First-principles data

Compound & Case & Method & Remark & Result \\
\hline
amorphous In-Zn mixed oxide with a molar In-to-Zn ratio of 1:2 & O atom (bonded to 1 In and 3 Zn at 1.95 to 2.27 Å) (the lower in coupling of 2 such), non-defective cell, melt-quench realization 2 & HSE06 on r²SCAN geometries & such values missed their lab check; a learned potential made the glass & ¹⁷O C_Q -2.37 MHz \\
amorphous In-Zn mixed oxide with a molar In-to-Zn ratio of 2:1 & O atom (bonded to 1 In and 3 Zn at 1.94 to 2.25 Å), non-defective cell, melt-quench realization 2 & r²SCAN with semicore states & such values missed their lab check; a learned potential made the glass & ¹⁷O C_Q 1.89 MHz \\
amorphous InGaZnO4 of low density (5.53 g/cm³) & O atom (bonded to 1 In and 3 Zn; to 2 In and 2 Zn without the defect; 3.54 Å from the defect) at an O vacancy (charge +2; the missing O was bonded to 1 In and 3 Zn; nearest metals Zn at 2.1 Å, In at 2.2 Å, Zn at 2.7 Å, Zn at 2.8 Å and Ga at 3.3 Å) & HSE06 on r²SCAN geometries & such values missed their lab check; a learned potential made the glass; the sign means little, as η is near 1 & ¹⁷O C_Q 1.42 MHz \\
amorphous oxide with a metal composition of In:Ga:Zn = 3:1:2 & O atom (bonded to 1 In, 1 Ga and 2 Zn; 3.19 Å from the defect) at an O vacancy holding one H (charge +1; as H on metal; the missing O was bonded to 1 In, 1 Ga and 2 Zn; nearest metals Zn at 2.0 Å, Zn at 2.0 Å, In at 2.5 Å, Ga at 2.9 Å and Ga at 3.2 Å) & r2SCAN meta-GGA & such values missed their lab check; a learned potential made the glass & ¹⁷O C_Q -2.74 MHz; EFG asymmetry parameter η 0.28 \\
amorphous oxide with a metal composition of In:Ga:Zn = 2:1:1 & O atom (bonded to 2 In and 2 Zn at 1.98 to 2.29 Å), non-defective cell, melt-quench realization 5 & r2SCAN meta-GGA & such values missed their lab check; a learned potential made the glass & ¹⁷O C_Q 0.90 MHz; EFG asymmetry parameter η 0.72 \\
amorphous oxide with a metal composition of In:Ga:Zn = 1:3:2 & O atom (bonded to 2 Ga and 1 Zn at 1.83 to 1.89 Å), non-defective cell, melt-quench realization 4 & r2SCAN meta-GGA & such values missed their lab check; a learned potential made the glass & ¹⁷O C_Q 5.20 MHz; EFG asymmetry parameter η 0.47 \\
amorphous Ga-Zn oxide (Ga:Zn = 1:1) & O atom (bonded to 2 Ga and 2 Zn at 1.92 to 2.04 Å), defect-free, quenched sample 2 & r2SCAN meta-GGA & such values missed their lab check; a learned potential made the glass & ¹⁷O C_Q 2.90 MHz; EFG asymmetry parameter η 0.73 \\
amorphous oxide with a metal composition of In:Ga:Zn = 1:3:6 & O atom (bonded to 1 In and 2 Zn; 3.63 Å from the defect) at an O vacancy holding one H (charge +1; as H on metal; the missing O was bonded to 2 In, 1 Ga and 1 Zn; nearest metals In at 1.8 Å, Zn at 2.2 Å, Ga at 2.2 Å, In at 2.5 Å and Zn at 3.4 Å) & LAK on r²SCAN geometries & such values missed their lab check; a learned potential made the glass; includes a lasting rearrangement of the glass & ¹⁷O C_Q 4.22 MHz \\
amorphous oxide with a metal composition of In:Ga:Zn = 2:3:1 & O atom (bonded to 2 Ga and 1 Zn; 2.05 Å from the defect) at an O vacancy (charge +2; the missing O was bonded to 1 In, 2 Ga and 1 Zn; nearest metals Ga at 1.9 Å, Ga at 2.2 Å, Zn at 2.3 Å, In at 2.7 Å and Ga at 3.0 Å) & HSE06 on r²SCAN geometries & such values missed their lab check; a learned potential made the glass; the sign means little, as η is near 1 & ¹⁷O C_Q 4.96 MHz \\
amorphous oxide with a metal composition of In:Ga:Zn = 1:1:2 & O atom (bonded to 2 Ga and 1 Zn; 2.93 Å from the defect) at interstitial H (charge -1; as H on metal; nearest metals Zn at 1.8 Å, In at 1.9 Å, Zn at 2.9 Å, Ga at 3.0 Å and Zn at 3.2 Å) & LAK on r²SCAN geometries & such values missed their lab check; a learned potential made the glass; usually not the lowest form at this charge & ¹⁷O C_Q 4.46 MHz \\
amorphous In-Ga-Zn oxide (In:Ga:Zn = 2:2:1) & O atom (neighbours In at 2.09 Å (which has 5 O), In at 2.10 Å (6 O), In at 2.10 Å (3 O); 3.03 Å from the defect) at interstitial H (charge -1; as H on metal; nearest metals In at 1.7 Å, In at 3.1 Å, In at 3.2 Å, Ga at 3.4 Å and Ga at 3.5 Å) & HSE06 on r²SCAN geometries & such values missed their lab check; a learned potential made the glass; usually not the lowest form at this charge; includes a lasting rearrangement of the glass & ¹⁷O C_Q 4.60 MHz; EFG asymmetry parameter η 0.66 \\
amorphous In-Ga mixed oxide with a molar In-to-Ga ratio of 1:1 & O atom (bonded to 3 In and 1 Ga; 2.71 Å from the defect) at interstitial H (charge -1; as H on metal; nearest metals In at 1.9 Å, In at 2.3 Å, In at 2.7 Å, In at 3.2 Å and Ga at 3.4 Å) & HSE06 on r²SCAN geometries & such values missed their lab check; a learned potential made the glass; usually not the lowest form at this charge & ¹⁷O C_Q -2.29 MHz \\
amorphous Ga-Zn oxide (Ga:Zn = 1:5) & O atom (bonded to 1 Ga and 3 Zn; 2.85 Å from the defect) at interstitial H (charge -1; as a hydroxyl; nearest metals Zn at 2.2 Å, Ga at 2.3 Å, Zn at 2.5 Å, Zn at 2.6 Å and Zn at 2.7 Å) & LAK on r²SCAN geometries & such values missed their lab check; a learned potential made the glass; metals trap two of the electrons, and in HSE06 such forms are almost never as stable as charge +1; includes a lasting rearrangement of the glass; the sign means little, as η is near 1 & ¹⁷O C_Q 2.68 MHz \\
amorphous oxide with a metal composition of In:Ga:Zn = 3:1:1 & O atom (bonded to 1 In and 3 Zn; 2.49 Å from the defect) at interstitial H (charge -1; as H on metal; nearest metals Zn at 1.7 Å, In at 1.9 Å, Zn at 2.3 Å, In at 2.7 Å and In at 3.3 Å) & HSE06 on r²SCAN geometries & such values missed their lab check; a learned potential made the glass; usually not the lowest form at this charge; includes a lasting rearrangement of the glass & ¹⁷O C_Q -1.72 MHz \\
amorphous oxide with a metal composition of In:Ga:Zn = 4:1:1 & O atom (bonded to 3 In; 3.24 Å from the defect) at an O vacancy (charge +2; the missing O was bonded to 3 In and 1 Ga; nearest metals In at 2.2 Å, In at 2.3 Å, In at 2.4 Å, Ga at 2.4 Å and In at 3.1 Å) & LAK on r²SCAN geometries & such values missed their lab check; a learned potential made the glass & ¹⁷O C_Q 4.94 MHz \\
amorphous In-Ga-Zn oxide (In:Ga:Zn = 4:2:3) & O atom (bonded to 1 In, 1 Ga and 2 Zn at 1.89 to 2.20 Å), defect-free, quenched sample 1 & LAK on r²SCAN geometries & such values missed their lab check; a learned potential made the glass & ¹⁷O C_Q 2.88 MHz \\
amorphous In$_{2}$O$_{3}$ (a-In$_{2}$O$_{3}$) & O atom (bonded to 3 In; 1.64 Å from the defect) at interstitial H (charge +1; as a hydroxyl; nearest metals In at 2.5 Å, In at 2.5 Å, In at 2.7 Å, In at 2.8 Å and In at 2.9 Å) & LAK on r²SCAN geometries & such values missed their lab check; a learned potential made the glass & ¹⁷O C_Q 3.36 MHz \\
amorphous In-Ga mixed oxide with a molar In-to-Ga ratio of 2:1 & O atom (bonded to 3 In and 1 Ga; 2.79 Å from the defect) at interstitial H (charge -1; as a hydroxyl; nearest metals Ga at 2.4 Å, In at 2.6 Å, In at 2.6 Å, Ga at 2.8 Å and In at 2.9 Å) & HSE06 on r²SCAN geometries & such values missed their lab check; a learned potential made the glass; metals trap two of the electrons, and in HSE06 such forms are almost never as stable as charge +1; the sign means little, as η is near 1 & ¹⁷O C_Q -2.97 MHz \\
amorphous In-Zn mixed oxide with a molar In-to-Zn ratio of 1:3 & O atom (bonded to 1 In and 3 Zn at 1.96 to 2.12 Å), non-defective cell, melt-quench realization 2 & r2SCAN meta-GGA & such values missed their lab check; a learned potential made the glass & ¹⁷O C_Q 3.06 MHz; EFG asymmetry parameter η 0.35 \\
amorphous oxide with a metal composition of In:Ga:Zn = 1:2:1 & O atom (bonded to 1 In, 1 Ga and 1 Zn; 1.98 Å from the defect) at interstitial H (charge +1; as a hydroxyl; nearest metals Ga at 2.4 Å, Ga at 2.4 Å, Zn at 2.4 Å, Ga at 2.7 Å and Zn at 2.9 Å) & HSE06 on r²SCAN geometries & such values missed their lab check; a learned potential made the glass & ¹⁷O C_Q 4.41 MHz \\
amorphous oxide with a metal composition of In:Ga:Zn = 2:1:2 & O atom (neighbours In at 2.03 Å (which has 4 O), In at 2.12 Å (5 O), In at 2.25 Å (5 O), In at 2.30 Å (6 O); 1.85 Å from the defect) at an O vacancy (charge +2; the missing O was bonded to 2 In and 1 Zn; nearest metals In at 2.3 Å, In at 2.4 Å, Zn at 2.8 Å, In at 2.8 Å and In at 3.1 Å) & r2SCAN meta-GGA & such values missed their lab check; a learned potential made the glass & ¹⁷O C_Q -1.62 MHz; EFG asymmetry parameter η 0.48 \\
amorphous In-Zn mixed oxide with a molar In-to-Zn ratio of 5:1 & O atom (bonded to 4 In; 3.93 Å from the defect) at an O vacancy (charge 0; the missing O was bonded to 4 In; nearest metals In at 2.0 Å, In at 2.1 Å, In at 2.3 Å, In at 2.4 Å and In at 3.5 Å) & LAK on r²SCAN geometries & such values missed their lab check; a learned potential made the glass; it may ionize in a larger cell & ¹⁷O C_Q 2.57 MHz \\
amorphous In-Zn oxide (In:Zn = 1:1) & O atom (bonded to 2 In and 2 Zn; 3.58 Å from the defect) at an O vacancy (charge +2; the missing O was bonded to 4 In; nearest metals In at 2.3 Å, In at 2.3 Å, In at 2.3 Å, In at 2.5 Å and In at 3.3 Å) & r2SCAN meta-GGA & such values missed their lab check; a learned potential made the glass; the structure isn't a minimum in HSE06; includes a lasting rearrangement of the glass & ¹⁷O C_Q 3.11 MHz; EFG asymmetry parameter η 0.89 \\